DFT results

| compound | system | theory | remark | quadrupole coupling C_Q of ⁶⁷Zn [MHz] | field-gradient asymmetry η |
|---|---|---|---|---|---|
| InGaZnO4 (amorphous) | Zn atom (bonded to 4 O; to 5 O without the defect; 3.50 Å from the defect) at an O vacancy holding one H (charge -1; as H on metal; the missing O was bonded to 1 In, 2 Ga and 1 Zn; nearest metals Zn at 1.8 Å, Ga at 2.2 Å, Ga at 2.4 Å, In at 2.5 Å and Ga at 2.9 Å) | DFT (r2SCAN) | such values missed their lab check; a learned potential made the glass; it may ionize in a larger cell; metals trap two of the electrons, and in HSE06 such forms are almost never as stable as charge +1; includes a lasting rearrangement of the glass | 23.0 | 0.34 |